First-principles data

Formula & Case & Method & Remark & Activation energy of the vacancy hop relative to W's own (barrier difference less binding) [eV] \\
\hline
Sb_W substitutional defect in amorphous W$_{64}$B$_{20}$N$_{16}$ & site-averaged & r2SCAN meta-GGA & not checked against measurements; a learned potential made the glass; other atoms move most in some hops; some hops don't start from their lowest state; some hops differ from the host atom's; only 2 sites gave a value; sites were chosen for an easy hop of the host's atom & -1.64 \\
Rh_W substitutional defect in amorphous WN & site-averaged & RPBE on r2SCAN geometries & not checked against measurements; a learned potential made the glass; some hops end in hardly any well; some hops differ from the host atom's; only 2 sites gave a value; sites were chosen for an easy hop of the host's atom & -0.42 \\